Compound, Space group, Method, Remark, Energy of formation [eV per atom]
BaSr2Fe2Si4O14, C2, PBEsol, -, -2.66
Ga2Y5Ge2, "Cm, no. 8", MACE-MPA-0 (machine-learned potential), -, -0.74
Sn4Ir3, "R-3m, no. 166", HSE06, doubtful: it includes the strain energy of another functional's geometry, -0.31
In3CuAg3, "P6_3/mmc, no. 194", r2SCAN, -, 0.03